Formula	Symmetry	Case	Functional	Remark	γ$_{surf}$ [J m⁻²]
V$_{8}$Au	I4/mmm, no. 139	(110) face, 12.5 Å film	HISS	doubtful: it includes the strain energy of another functional's geometry	3.23
CdHg$_{4}$SeTe$_{4}$	Imm2, no. 44	(100) face, 9.1 Å film	r2SCAN	-	0.17
Cd$_{2}$HgO$_{3}$	R$\bar{3}$m, no. 166	(10$\bar{1}$0) face, 4.9 Å film	LDA	doubtful: it includes the strain energy of another functional's geometry	1.26
K$_{2}$HgTe$_{2}$	C2/m, no. 12	(110) face, 14.6 Å film	HISS	doubtful: it includes the strain energy of another functional's geometry	0.19
VPt$_{4}$	I4/m, no. 87	(110) face, 8.7 Å film	r2SCAN+SOC	doubtful: it includes the strain energy of another functional's geometry	2.33
ScAu$_{2}$Zn	Fm$\bar{3}$m, no. 225	(110) face, 9.2 Å film	PET-MAD-S 1.6 (machine-learned potential)	-	1.17
Zr$_{2}$O	P4$_{2}$/mnm, no. 136	(001) face, 6.5 Å film	vdW-DF3-opt2	doubtful: it includes the strain energy of another functional's geometry	2.00
ordered ZrSb$_{0.5}$P$_{0.5}$	P6$_{3}$/mmc, no. 194	(11$\bar{2}$0) face, 5.7 Å film	r2SCAN	-	1.54